Calculated properties

Task: estimate the DFT-HSE06 result for an O vacancy with added Cl near the interface of amorphous HfO2 on amorphous InGa3Zn2O8 (0.7 Å into the amorphous InGa3Zn2O8 from interface 1) (remark: one site in one model; includes a wider rearrangement of the stack; not checked against measurements).
Answer: Cl binding energy at fixed charge state q = +1 (free-atom reference, positive = bound) 3.53 eV

Task: estimate the HISS result for near-interfacial V_O defect with one Cl atom added, a-SiO2 on a-InGaZnO4, model #2 (1.7 Å into the amorphous SiO2 from interface 1) (remark: one site in one model; a nearby site is lower; a lower state of another sort isn't counted; not checked against measurements).
Answer: chlorine binding energy (positive when bound, relative to the free atom) for EF at the bottom of the conduction band of amorphous InGaZnO4 3.83 eV

Q: What does DFT-r2SCAN give for near-interfacial V_O defect with one Cl atom added, a-Al2O3 on a-InGa3Zn2O8 (0.3 Å into the amorphous InGa3Zn2O8 from interface 1) (remark: one site in one model; not checked against measurements)?
A: The Cl binding energy at fixed charge state q = +1 (free-atom reference, positive = bound) is 3.49 eV.

Task: estimate the DFT-HSE06 result for a Ga dangling bond (backed by two As and one O) with added Cl near the interface of Al2O3 on Ga-terminated GaAs(001) (0.5 Å into the GaAs from interface 2, the lower cation-terminated (001) face of GaAs against Al2O3) (remark: one site in one model; the site was built around H, so may be tight; a lower structure may be missing; not checked against measurements).
Answer: Cl binding energy at fixed charge state q = 0 (free-atom reference, positive = bound) 3.63 eV, chlorine binding energy referenced to the free atom (Fermi energy at the GaAs valence-band maximum, positive if favourable) 2.77 eV, energy released on binding a free Cl atom with the Fermi level in the middle of the GaAs band gap 3.39 eV and energy cost of removing the bound Cl as a free atom with EF at the conduction band edge of GaAs 3.44 eV

Task: estimate the HISS result for an O vacancy with added Cl near the interface of amorphous Al2O3 on amorphous InGaZnO4 (1.2 Å into the amorphous Al2O3 from interface 1) (remark: one site in one model; includes a wider rearrangement of the stack; not checked against measurements).
Answer: Cl binding energy at fixed charge state q = +1 (free-atom reference, positive = bound) 4.09 eV

Task: estimate the DFT-HSE06 result for a Si dangling bond (backed by two N and one O) with added Cl near the interface of SiO2 on Si3N4 (0.7 Å into the amorphous Si3N4 from interface 2) (remark: one site in one model; the site was built around H, so may be tight; a lower structure may be missing; not checked against measurements).
Answer: Cl binding energy at fixed charge state q = 0 (free-atom reference, positive = bound) 4.07 eV, Eb(Cl) at EF = midgap of a-Si3N4 (vs. free Cl atom, Eb > 0 means bound) 4.07 eV and chlorine binding energy (positive when bound, relative to the free atom) for EF at the bottom of the conduction band of amorphous Si3N4 2.00 eV

Task: estimate the DFT-HSE06 result for a Ga dangling bond (backed by three N) with added Cl near the interface of Al2SiO5 on GaN(0001) (0.8 Å into the GaN from interface 1, the Ga face, (0001), of GaN against Al2SiO5) (remark: one site in one model; the site was built around H, so may be tight; a lower structure may be missing; includes a wider rearrangement of the stack; not checked against measurements).
Answer: Cl binding energy at fixed charge state q = +1 (free-atom reference, positive = bound) -0.35 eV

Task: estimate the HISS result for near-interfacial V_O defect with one Cl atom added, a-HfO2 on a-In2O3 (5.4 Å into the amorphous HfO2 from interface 1) (remark: one site in one model; a nearby site is lower; a lower state of another sort isn't counted; a lower structure may be missing; not checked against measurements).
Answer: binding energy Eb referenced to an isolated Cl atom, positive for a bound state, for the Fermi level at the valence band maximum of amorphous In2O3 0.75 eV, Eb(Cl) at EF = midgap of a-In2O3 (vs. free Cl atom, Eb > 0 means bound) 2.23 eV and chlorine binding energy (positive when bound, relative to the free atom) for EF at the bottom of the conduction band of amorphous In2O3 3.71 eV